DFT results

Q: What does r²SCAN give for Sr2Pt6Si in C2/m?
A: The density of states within about 0.2 eV of the Fermi energy is 0.310 states/eV per atom.

Q: What does PBEsol give for Fe5RhPt2 in I4/mmm (ε_biax = -1% in the (001) plane)?
A: The density of states within about 0.2 eV of the Fermi energy is 1.128 states/eV per atom, the spin polarisation near the Fermi level is -15.75 %, the maximum local spin moment is 2.686 Bohr magnetons, the magnetocrystalline anisotropy K per atom (K > 0 for an easy axis) is 1.048 meV/atom, the MAE density (easy axis if positive) is 13.36 MJ/m³ and the atomic orbital magnetic moment (most magnetic element) is 0.077 Bohr magnetons.

Task: estimate the LDA result for FeCo2Rh in I-4m2.
Answer: density of states within about 0.2 eV of the Fermi energy 1.738 states/eV per atom, Fermi velocity averaged over the Fermi surface 2.471 10⁵ m/s, spin polarisation near the Fermi level 16.54 % and maximum local spin moment 1.692 Bohr magnetons

Q: What does LDA give for Sc2Rh4Ag2B in I4/mmm?
A: The density of states within about 0.2 eV of the Fermi energy is 0.319 states/eV per atom.

Task: estimate the r²SCAN result for ScHfIn in P4/nmm.
Answer: density of states within about 0.2 eV of the Fermi energy 0.816 states/eV per atom

Task: estimate the PBEsol result for CrTiSiC3 in P3m1.
Answer: density of states within about 0.2 eV of the Fermi energy 0.417 states/eV per atom, spin polarisation near the Fermi level 13.09 %, G_H 36.03 GPa, E_VRH 101.7 GPa, elastic stiffness constant C11 314.3 GPa and elastic stiffness constant C12 136.6 GPa

Q: What does LDA give for Au3InSnBi in R3?
A: The density of states within about 0.2 eV of the Fermi energy is 0.415 states/eV per atom.

Task: estimate the PBEsol result for MoFe2Pt3 in P4/mmm.
Answer: density of states within about 0.2 eV of the Fermi energy 0.712 states/eV per atom, spin polarisation near the Fermi level -14.90 % and maximum local spin moment 2.874 Bohr magnetons

Q: What does HSE06 give for Hf3Sn in P63/mmc?
A: The density of states within about 0.2 eV of the Fermi energy is 0.643 states/eV per atom.

Task: estimate the optB88-vdW result for LaFeCuAl5 in Imm2 (+4.5% shear deformation between [001] and [010]).
Answer: density of states within about 0.2 eV of the Fermi energy 0.524 states/eV per atom, strain energy per atom 5.402 meV/atom and stress in shear 2.150 GPa

Task: estimate the mTASK result for Pt2ZnGe2 in P-3m1 (pressure: 6 GPa).
Answer: density of states within about 0.2 eV of the Fermi energy 0.346 states/eV per atom

Task: estimate the HSEsol result for InGa2 in I4/mmm (+3% uniaxial strain along [100], other dimensions held) (remark: doubtful: the k-mesh, or the interpolation on it, may be too coarse).
Answer: density of states within about 0.2 eV of the Fermi energy 0.315 states/eV per atom and Fermi velocity averaged over the Fermi surface 13.23 10⁵ m/s